Calculated properties

TASK gives V_Si near the interface of HfO$_{2}$ over SiO$_{2}$ on Si(110) (2.7 Å into the Si from interface 4, the lower (110) face of Si against SiO2, at a site bonded to 4 Si) (remark: one site in one model; a nearby site is lower; a lower state of another sort isn't counted; the same calculation in HSE06 missed its lab check) a thermodynamic transition level ε(0/-1) relative to the Si valence band maximum of 0.50 eV.

TASK gives interstitial Si near the interface of SiO2 on Si(001) (model 3) (5.4 Å into Si, measured from interface 1, 4 Si bonds (q = +2), 4 Si bonds (q = -1)) (remark: one site in one model; the defect moves or rebonds away from this site; its depth differs with its charge; the same calculation in HSE06 missed its lab check) a thermodynamic transition level ε(+2/0) relative to the Si valence band maximum of 0.33 eV.

HISS gives interstitial Si near the interface of Si4O5N2 on Si(001) (1.6 Å into the Si from interface 1, bonded to 1 N + 1 O + 1 Si at charge +2, bonded to 2 Si at charge -1) (remark: one site in one model; a metastable level in HSE06; the defect moves or rebonds away from this site; its depth differs with its charge; the same calculation in HSE06 missed its lab check) a thermodynamic transition level ε(+2/+1) relative to the Si valence band maximum of 0.78 eV.

HISS gives a vacant N site with Cl introduced at the defect near the boundary between Si$_{3}$N$_{4}$ and (001)-oriented Si (depth in Si = 0.1 Å, relative to interface 1) (remark: one site in one model; one charge is only metastable; includes a wider rearrangement of the stack; the same calculation in HSE06 missed its lab check) a thermodynamic transition level ε(-1/-2) relative to the Si valence band maximum of 1.90 eV.

r2SCAN meta-GGA predicts that interstitial H near the HfO$_{2}$/Si(001) interface (0.8 Å into the amorphous HfO2 from interface 2, the lower (001) face of Si against HfO2, bonded to 1 O at charge +1, bonded to 2 Hf at charge -1) (remark: one site in one model; its depth differs with its charge; the same calculation in HSE06 missed its lab check) has a thermodynamic transition level ε(+1/-1) relative to the Si valence band maximum of 0.59 eV.